According to vdW-DF-cx, AuCa₂Si (Fm3̄m) has a ΔHf of -0.59 eV atom⁻¹.

At the GGA-PBEsol level, monoclinic Y2O3 (C2/m) shows a total (electronic + ionic) dielectric constant of 21.8. Experiment gives Y2O3 (Ia-3) a static permittivity of 15 (gate dielectric).

At the r2SCAN+SOC level, cobalt disilicide (P4/mmm) shows a density of states within about 0.2 eV of the Fermi energy of 0.428 states/eV per atom, a maximum site-projected spin moment of 0.478 Bohr magnetons and a maximum absolute m_orb over all atomic sites of 0.017 Bohr magnetons.

According to HSE, AlGa₄In₂P₇ (Imm2) (ε_[100] = +1%, uniaxial) has a calculated Eg of 1.97 eV.